Calculated properties

Within ωB97X-D3(BJ), the gas-phase ligand exchange Al(CH3)F2 + Al(CH3)3 → Al(CH3)2F + Al(CH3)2F is found to have a reaction entropy at 298 K and 1 bar of 18.6 J/(mol K) and a zero-point contribution to the reaction enthalpy of -0.1 kJ/mol.